trigonal MgBaO2 (P3_121, No. 152), temperature: 300, mass of: Mg, mass: 137.0 by Boltzmann equation in r2SCAN, with Mg's mass set to 137 → share of the lattice thermal conductivity that is tunnelling between modes at 300 K by the Boltzmann equation in r2SCAN, with one element's mass changed 6.19 %, share of the heat-carrying phonons' scattering that is by four-phonon collisions at 300 K by the Boltzmann equation in r2SCAN, with one element's mass changed 6.2 %, free path beyond which half of the heat is carried at 300 K by the Boltzmann equation in r2SCAN, with one element's mass changed 50.4 nm, lattice thermal conductivity along a at 300 K by the Boltzmann equation in r2SCAN, with one element's mass changed 3.37 W/(m K), lattice thermal conductivity along b at 300 K by the Boltzmann equation in r2SCAN, with one element's mass changed 3.37 W/(m K), lattice thermal conductivity along c at 300 K by the Boltzmann equation in r2SCAN, with one element's mass changed 4.33 W/(m K)
triclinic SnAl2O5 (P-1, No. 2), temperature: 300, grain: 20, mass of: Sn, mass: 28.1 by Boltzmann equation in r2SCAN, with Sn's mass set to 28.1 → share of the lattice thermal conductivity that is tunnelling between modes at 300 K by the Boltzmann equation in r2SCAN, with one element's mass changed 5.74 %, share of the heat-carrying phonons' scattering that is by four-phonon collisions at 300 K by the Boltzmann equation in r2SCAN, with one element's mass changed 2.6 %, free path beyond which half of the heat is carried at 300 K by the Boltzmann equation in r2SCAN, with one element's mass changed 83.2 nm, lattice thermal conductivity along a at 300 K by the Boltzmann equation in r2SCAN, with one element's mass changed 17.07 W/(m K), lattice thermal conductivity along b at 300 K by the Boltzmann equation in r2SCAN, with one element's mass changed 11.03 W/(m K), lattice thermal conductivity along c at 300 K by the Boltzmann equation in r2SCAN, with one element's mass changed 13.86 W/(m K)
tetragonal BeGeAs2 (I-42d, No. 122), temperature: 300, mass of: Be, mass: 65.4 by Boltzmann equation in r2SCAN, with Be's mass set to 65.4 → share of the lattice thermal conductivity that is tunnelling between modes at 300 K by the Boltzmann equation in r2SCAN, with one element's mass changed 1.00 %, share of the heat-carrying phonons' scattering that is by four-phonon collisions at 300 K by the Boltzmann equation in r2SCAN, with one element's mass changed 7.0 %, free path beyond which half of the heat is carried at 300 K by the Boltzmann equation in r2SCAN, with one element's mass changed 120.1 nm, lattice thermal conductivity along a at 300 K by the Boltzmann equation in r2SCAN, with one element's mass changed 37.43 W/(m K), lattice thermal conductivity along b at 300 K by the Boltzmann equation in r2SCAN, with one element's mass changed 37.43 W/(m K), lattice thermal conductivity along c at 300 K by the Boltzmann equation in r2SCAN, with one element's mass changed 37.05 W/(m K)
rhombohedral Pt2CsSe3 (R-3m, No. 166), temperature: 300, mass of: Cs, mass: 39.1 by Boltzmann equation in r2SCAN, with Cs's mass set to 39.1 → share of the lattice thermal conductivity that is tunnelling between modes at 300 K by the Boltzmann equation in r2SCAN, with one element's mass changed 3.48 %, share of the heat-carrying phonons' scattering that is by four-phonon collisions at 300 K by the Boltzmann equation in r2SCAN, with one element's mass changed 9.9 %, free path beyond which half of the heat is carried at 300 K by the Boltzmann equation in r2SCAN, with one element's mass changed 45.6 nm, lattice thermal conductivity along a at 300 K by the Boltzmann equation in r2SCAN, with one element's mass changed 4.17 W/(m K), lattice thermal conductivity along b at 300 K by the Boltzmann equation in r2SCAN, with one element's mass changed 4.17 W/(m K), lattice thermal conductivity along c at 300 K by the Boltzmann equation in r2SCAN, with one element's mass changed 0.76 W/(m K)
orthorhombic Mg4Te3S (Pmm2, No. 25), temperature: 300, mass of: S, mass: 127.6 by Boltzmann equation in r2SCAN, with S's mass set to 127.6 → share of the lattice thermal conductivity that is tunnelling between modes at 300 K by the Boltzmann equation in r2SCAN, with one element's mass changed 0.64 %, share of the heat-carrying phonons' scattering that is by four-phonon collisions at 300 K by the Boltzmann equation in r2SCAN, with one element's mass changed 14.4 %, free path beyond which half of the heat is carried at 300 K by the Boltzmann equation in r2SCAN, with one element's mass changed 89.7 nm, lattice thermal conductivity along a at 300 K by the Boltzmann equation in r2SCAN, with one element's mass changed 12.96 W/(m K), lattice thermal conductivity along b at 300 K by the Boltzmann equation in r2SCAN, with one element's mass changed 11.66 W/(m K), lattice thermal conductivity along c at 300 K by the Boltzmann equation in r2SCAN, with one element's mass changed 11.10 W/(m K)
Cu2HgSiSe3S (Cm), temperature: 300, mass of: Hg, mass: 112.4 by Boltzmann equation in r2SCAN, with Hg's mass set to 112.4 → share of the lattice thermal conductivity that is tunnelling between modes at 300 K by the Boltzmann equation in r2SCAN, with one element's mass changed 6.82 %, share of the heat-carrying phonons' scattering that is by four-phonon collisions at 300 K by the Boltzmann equation in r2SCAN, with one element's mass changed 24.8 %, free path beyond which half of the heat is carried at 300 K by the Boltzmann equation in r2SCAN, with one element's mass changed 75.3 nm, lattice thermal conductivity along a at 300 K by the Boltzmann equation in r2SCAN, with one element's mass changed 1.85 W/(m K), lattice thermal conductivity along b at 300 K by the Boltzmann equation in r2SCAN, with one element's mass changed 1.81 W/(m K), lattice thermal conductivity along c at 300 K by the Boltzmann equation in r2SCAN, with one element's mass changed 1.51 W/(m K)
MgGa2S4 (I-4), temperature: 300, mass of: S, mass: 79.0 by Boltzmann equation in r2SCAN+rVV10, with S's mass set to 79 → share of the lattice thermal conductivity that is tunnelling between modes at 300 K by the Boltzmann equation in r2SCAN, with one element's mass changed 1.00 %, share of the heat-carrying phonons' scattering that is by four-phonon collisions at 300 K by the Boltzmann equation in r2SCAN, with one element's mass changed 7.0 %, free path beyond which half of the heat is carried at 300 K by the Boltzmann equation in r2SCAN, with one element's mass changed 76.7 nm, lattice thermal conductivity along a at 300 K by the Boltzmann equation in r2SCAN, with one element's mass changed 7.21 W/(m K), lattice thermal conductivity along b at 300 K by the Boltzmann equation in r2SCAN, with one element's mass changed 7.21 W/(m K), lattice thermal conductivity along c at 300 K by the Boltzmann equation in r2SCAN, with one element's mass changed 10.69 W/(m K)
hexagonal Y6Sr2BaO12 (P-6, No. 174), temperature: 300, mass of: Ba, mass: 27.0 by Boltzmann equation in r2SCAN, with Ba's mass set to 27 → share of the lattice thermal conductivity that is tunnelling between modes at 300 K by the Boltzmann equation in r2SCAN, with one element's mass changed 17.63 %, share of the heat-carrying phonons' scattering that is by four-phonon collisions at 300 K by the Boltzmann equation in r2SCAN, with one element's mass changed 8.3 %, free path beyond which half of the heat is carried at 300 K by the Boltzmann equation in r2SCAN, with one element's mass changed 9.5 nm, lattice thermal conductivity along a at 300 K by the Boltzmann equation in r2SCAN, with one element's mass changed 2.17 W/(m K), lattice thermal conductivity along b at 300 K by the Boltzmann equation in r2SCAN, with one element's mass changed 2.17 W/(m K), lattice thermal conductivity along c at 300 K by the Boltzmann equation in r2SCAN, with one element's mass changed 6.17 W/(m K)